First-principles data

We ran r2SCAN+rVV10 on Ba₂SeS (space group R3̄m) and found that its field gradient Vzz (Ba) is 0.10 ×10²¹ V/m², its field gradient's asymmetry (Ba) is 0.00, its quadrupole coupling size (Ba) is 0.570 MHz, its highest NQR line (Ba) is 0.285 MHz, its field gradient Vzz (Se) is 0.73 ×10²¹ V/m² and its field gradient's asymmetry (Se) is 0.00.
When LaAg₈Al₄ (space group I4/mmm) is calculated with r2SCAN, the reflectance (450 nm) is 56 %, the reflectance (550 nm) is 61 %, the reflectance (633 nm) is 65 % and the reflectance (650 nm) is 66 %.